## MnZnMgSiO6 [Cmce, orthorhombic]
r2SCAN+U shifted to the HSE06 gap results
refractive index for 589 nm light polarised parallel to the a-axis: 1.97
refractive index at 589 nm for light polarized along b: 2.00
index of refraction along c at a wavelength of 589 nm: 1.99

## Ca2(CN2)F2 [P-3m1]
r2SCAN shifted to the HSE06 gap results
ordinary refractive index at 589 nm: 1.57
index of refraction along c at a wavelength of 589 nm: 1.94

## C26H6F10N2 [P-1, triclinic]
r2SCAN+rVV10 shifted to the HSE06 gap results
589 nm refractive index along an indicatrix axis inclined at 38° to b: 1.46
real part of the refractive index at 589 nm with the electric field 32° off the a axis: 1.97
n (λ = 589 nm, E at 16° to c): 2.52

## Tl2Cu3(SeO3)6 [P-1]
r2SCAN shifted to the HSE06 gap results
n (λ = 589 nm, E at 55° to c): 1.92
n (λ = 589 nm, E at 42° to c): 1.99
589 nm refractive index along an indicatrix axis inclined at 36° to b: 2.10

## MnK2GeCl6 [P-1, triclinic]
r2SCAN+U+rVV10 shifted to the HSE06 gap results
real part of the refractive index at 589 nm with the electric field 35° off the a axis: 1.96
589 nm refractive index along an indicatrix axis inclined at 32° to b: 1.96
n (λ = 589 nm, E at 54° to c): 1.99

## Tl2TeSe4 [C2/m, monoclinic]
r2SCAN+rVV10 shifted to the HSE06 gap results
principal refractive index at 589 nm (axis close to the bc-plane normal): 3.46
refractive index at 589 nm for light polarized along b: 4.21
n (λ = 589 nm, E at 5° to c): 4.63

## RuTlNaCl6 [C2, monoclinic]
r2SCAN+rVV10 shifted to the HSE06 gap results
principal refractive index at 589 nm (axis close to the bc-plane normal): 2.14
n (λ = 589 nm, E at 10° to c): 2.37
refractive index at 589 nm for light polarized along b: 2.40

## barium hexafluorostannate (BaSnF6) [R-3, rhombohedral]
r2SCAN shifted to the HSE06 gap results
ordinary refractive index at 589 nm: 1.51
index of refraction along c at a wavelength of 589 nm: 1.53

## RbCO2N4 [C2/c, monoclinic]
r2SCAN shifted to the HSE06 gap results
index of refraction along c at a wavelength of 589 nm: 1.56
refractive index at 589 nm for light polarized along b: 1.93
index of refraction for 589 nm light polarized perpendicular to the bc-plane: 2.44

## NaAc2InTe4 [P2/m]
r2SCAN+rVV10 shifted to the HSE06 gap results
RI at 589 nm (close to the ab-plane normal): 3.16
real part of the refractive index at 589 nm with the electric field 8° off the a axis: 3.20
refractive index at 589 nm for light polarized along b: 3.22

## ThAg2RbCl8 [P-1, triclinic]
r2SCAN+rVV10 shifted to the HSE06 gap results
real part of the refractive index at 589 nm with the electric field 14° off the a axis: 0.82
n (λ = 589 nm, E at 51° to c): 1.83
589 nm refractive index along an indicatrix axis inclined at 29° to b: 1.83

## SrGeAs2O8 [C2/m, monoclinic]
r2SCAN shifted to the HSE06 gap results
index of refraction for 589 nm light polarized perpendicular to the bc-plane: 1.75
refractive index at 589 nm for light polarized along b: 1.75
index of refraction along c at a wavelength of 589 nm: 1.80

## BiGdO3 [R-3, rhombohedral]
r2SCAN shifted to the HSE06 gap results
ordinary refractive index at 589 nm: 2.29
index of refraction along c at a wavelength of 589 nm: 2.25

## Cs3InI4 [Cmmm]
r2SCAN+rVV10 shifted to the HSE06 gap results
refractive index for 589 nm light polarised parallel to the a-axis: 1.93
refractive index at 589 nm for light polarized along b: 1.94
index of refraction along c at a wavelength of 589 nm: 1.94

## Sn2Ba3P4 [P21/c, monoclinic]
r2SCAN+rVV10 shifted to the HSE06 gap results
real part of the refractive index at 589 nm with the electric field 10° off the a axis: 3.75
refractive index at 589 nm for light polarized along b: 3.88
RI at 589 nm (close to the ab-plane normal): 3.94

## BaLi3Sb2 [C2/m, monoclinic]
r2SCAN+rVV10 shifted to the HSE06 gap results
refractive index at 589 nm for light polarized along b: 3.23
real part of the refractive index at 589 nm with the electric field 51° off the a axis: 3.51
n (λ = 589 nm, E at 26° to c): 3.72

## PaTl4Se4 [C2/m, monoclinic]
r2SCAN+rVV10 shifted to the HSE06 gap results
refractive index at 589 nm for light polarized along b: 2.93
n (λ = 589 nm, E at 59° to c): 3.00
real part of the refractive index at 589 nm with the electric field 28° off the a axis: 3.04

## SnBiNa2Cl8 [P2/m, monoclinic]
r2SCAN+rVV10 shifted to the HSE06 gap results
real part of the refractive index at 589 nm with the electric field 41° off the a axis: 1.78
n (λ = 589 nm, E at 38° to c): 1.96
refractive index at 589 nm for light polarized along b: 2.00

## C16H8F2N2O2 [P21/c, monoclinic]
r2SCAN+rVV10 shifted to the HSE06 gap results
n (λ = 589 nm, E at 45° to c): 0.64
refractive index at 589 nm for light polarized along b: 0.99
real part of the refractive index at 589 nm with the electric field 41° off the a axis: 2.04

## RbKCo2Cl8 [P-1]
r2SCAN+U+rVV10 shifted to the HSE06 gap results
589 nm refractive index along an indicatrix axis inclined at 52° to b: 1.90
real part of the refractive index at 589 nm with the electric field 23° off the a axis: 1.94
n (λ = 589 nm, E at 37° to c): 1.95

## C16H13ClN2O3 [Cc, monoclinic]
r2SCAN+rVV10 shifted to the HSE06 gap results
RI at 589 nm (close to the ab-plane normal): 1.94
refractive index at 589 nm for light polarized along b: 2.12
real part of the refractive index at 589 nm with the electric field 3° off the a axis: 2.13

## doubly ordered perovskite WNiHoNaO6
r2SCAN+U shifted to the HSE06 gap results
RI at 589 nm (close to the ab-plane normal): 2.14
real part of the refractive index at 589 nm with the electric field 6° off the a axis: 2.17
refractive index at 589 nm for light polarized along b: 2.20

## RbScCr2O8 [Pnma]
r2SCAN shifted to the HSE06 gap results
refractive index for 589 nm light polarised parallel to the a-axis: 2.09
refractive index at 589 nm for light polarized along b: 2.10
index of refraction along c at a wavelength of 589 nm: 2.08

## Na2TlAcBr6 [R3]
r2SCAN+rVV10 shifted to the HSE06 gap results
ordinary refractive index at 589 nm: 1.88
index of refraction along c at a wavelength of 589 nm: 1.86

## Li4CuTeO6 [C2]
r2SCAN shifted to the HSE06 gap results
n (λ = 589 nm, E at 10° to c): 1.76
real part of the refractive index at 589 nm with the electric field 34° off the a axis: 1.82
refractive index at 589 nm for light polarized along b: 1.86

## Np3YK4S8 [R-3m, rhombohedral]
r2SCAN+rVV10 shifted to the HSE06 gap results
ordinary refractive index at 589 nm: 2.81
index of refraction along c at a wavelength of 589 nm: 2.25

## KPuBr5 [C2/c]
r2SCAN+rVV10 shifted to the HSE06 gap results
n (λ = 589 nm, E at 23° to c): 1.98
refractive index at 589 nm for light polarized along b: 2.37
real part of the refractive index at 589 nm with the electric field 46° off the a axis: 2.68

## SrCa3Br8 [R-3m]
r2SCAN+rVV10 shifted to the HSE06 gap results
ordinary refractive index at 589 nm: 1.80
index of refraction along c at a wavelength of 589 nm: 1.76

## PrTbH2Br4 [P-6m2]
r2SCAN+rVV10 shifted to the HSE06 gap results
ordinary refractive index at 589 nm: 2.18
index of refraction along c at a wavelength of 589 nm: 2.08

## TiNaCsF6 [Pbcm, orthorhombic]
r2SCAN shifted to the HSE06 gap results
refractive index for 589 nm light polarised parallel to the a-axis: 1.51
refractive index at 589 nm for light polarized along b: 1.50
index of refraction along c at a wavelength of 589 nm: 1.52

## MgLiRbPo2 [I-4m2, tetragonal]
r2SCAN+rVV10 shifted to the HSE06 gap results
ordinary refractive index at 589 nm: 2.65
index of refraction along c at a wavelength of 589 nm: 2.79

## OsBaNa2O5 [Immm, orthorhombic]
r2SCAN shifted to the HSE06 gap results
refractive index for 589 nm light polarised parallel to the a-axis: 3.45
refractive index at 589 nm for light polarized along b: 2.48
index of refraction along c at a wavelength of 589 nm: 2.28